DFT results

Crystal, Symmetry, Case, Functional, Remark, net magnetization [μ_B/atom]
Ag2MnO6Se, "R3, rhombohedral", parallel spin configuration, CAM-B3LYP, -, 0.3
Ba3Fe2Se9Sr, "P3m1, trigonal", P = 6 GPa, LDA, not the ground state, 0.0